Computed values

Ca2BiFeO6 (C2/m) by r2SCAN+U → mean Bader charge (Ca) 1.62 e, mean Bader charge (Bi) 2.57 e, mean Bader charge (Fe) 1.96 e, mean Bader charge (O) -1.29 e
ZnAl2Se4 (Pm) by r2SCAN+rVV10 → mean Bader charge (Zn) 0.82 e, mean Bader charge (Al) 2.21 e, mean Bader charge (Se) -1.31 e
Sr2MnPdO6 (R-3, #148) by r2SCAN+U → mean Bader charge (Sr) 1.62 e, mean Bader charge (Mn) 1.99 e, mean Bader charge (Pd) 1.50 e, mean Bader charge (O) -1.12 e
TbMo6Se8 Chevrel phase by DFT (r2SCAN) → mean Bader charge (Tb) 1.92 e, mean Bader charge (Mo) 0.82 e, mean Bader charge (Se) -0.85 e
Rb2NaInO3 (Cmme, #67) by DFT (r2SCAN) → mean Bader charge (Rb) 0.81 e, mean Bader charge (Na) 0.86 e, mean Bader charge (In) 1.72 e, mean Bader charge (O) -1.40 e
HfZrAuN (Cmcm, #63) by DFT (r2SCAN) → mean Bader charge (Hf) 1.80 e, mean Bader charge (Zr) 1.53 e, mean Bader charge (Au) -1.33 e, mean Bader charge (N) -2.00 e
AgVP2Se6 (P1, #1) by r2SCAN+rVV10 → mean Bader charge (Ag) 0.37 e, mean Bader charge (V) 1.37 e, mean Bader charge (P) 0.39 e, mean Bader charge (Se) -0.42 e
CaMg3Ge2 (C2/m, #12) by DFT (r2SCAN) → mean Bader charge (Ca) 1.41 e, mean Bader charge (Mg) 1.39 e, mean Bader charge (Ge) -2.72 e
Ti3Ni2Pd2P4 (Pm, #6) by DFT (r2SCAN) → mean Bader charge (Ti) 1.52 e, mean Bader charge (Ni) -0.09 e, mean Bader charge (Pd) -0.38 e, mean Bader charge (P) -0.90 e
Sr2Ru2CP2 (C2/m) by DFT (r2SCAN) → mean Bader charge (Sr) 1.40 e, mean Bader charge (Ru) -0.01 e, mean Bader charge (C) -1.01 e, mean Bader charge (P) -0.89 e
TlHgPS4 (P21/m, #11) by r2SCAN+rVV10 → mean Bader charge (Tl) 0.69 e, mean Bader charge (Hg) 0.68 e, mean Bader charge (P) 1.58 e, mean Bader charge (S) -0.74 e
Nb5Cr4Mn (P4/mmm) by DFT (r2SCAN) → mean Bader charge (Nb) 0.42 e, mean Bader charge (Cr) -0.34 e, mean Bader charge (Mn) -0.73 e
RbK2Rh3F12 (R-3m, #166) by DFT (r2SCAN) → mean Bader charge (Rb) 0.91 e, mean Bader charge (K) 0.93 e, mean Bader charge (Rh) 1.69 e, mean Bader charge (F) -0.65 e
K3NaSn3Se8 (P4/nbm) by r2SCAN+rVV10 → mean Bader charge (K) 0.82 e, mean Bader charge (Na) 0.84 e, mean Bader charge (Sn) 1.26 e, mean Bader charge (Se) -0.88 e
KYNb6F18 (R3) by DFT (r2SCAN) → mean Bader charge (K) 0.93 e, mean Bader charge (Y) 2.42 e, mean Bader charge (Nb) 1.68 e, mean Bader charge (F) -0.75 e
Y3IrC4 (Immm, #71) by DFT (r2SCAN) → mean Bader charge (Y) 1.74 e, mean Bader charge (Ir) -0.40 e, mean Bader charge (C) -1.21 e
ZrNiIrSn (F-43m, #216) by DFT (r2SCAN) → mean Bader charge (Zr) 1.67 e, mean Bader charge (Ni) -0.37 e, mean Bader charge (Ir) -1.64 e, mean Bader charge (Sn) 0.35 e
Tl3Sc3PaS8 (R-3m) by r2SCAN+rVV10 → mean Bader charge (Tl) 0.63 e, mean Bader charge (Sc) 1.87 e, mean Bader charge (Pa) 2.22 e, mean Bader charge (S) -1.21 e
NdSb2 (Cmce, #64) by r2SCAN+rVV10 → mean Bader charge (Nd) 1.52 e, mean Bader charge (Sb) -0.76 e
ZnRhF6 (R-3) by DFT (r2SCAN) → mean Bader charge (Zn) 1.58 e, mean Bader charge (Rh) 2.05 e, mean Bader charge (F) -0.61 e
Sc2Ni3Ru (P63/mmc) by DFT (r2SCAN) → mean Bader charge (Sc) 1.52 e, mean Bader charge (Ni) -0.64 e, mean Bader charge (Ru) -1.11 e
CaAl2O(BO3)2 (R32, #155) by DFT (r2SCAN) → mean Bader charge (Ca) 1.66 e, mean Bader charge (Al) 2.58 e, mean Bader charge (B) 2.43 e, mean Bader charge (O) -1.67 e
Mg3ZrRh4 (R-3m) by DFT (r2SCAN) → mean Bader charge (Mg) 1.58 e, mean Bader charge (Zr) 1.65 e, mean Bader charge (Rh) -1.60 e
Ti4Nb3Mo4 (C2/m, #12) by DFT (r2SCAN) → mean Bader charge (Ti) 0.96 e, mean Bader charge (Nb) 0.10 e, mean Bader charge (Mo) -1.04 e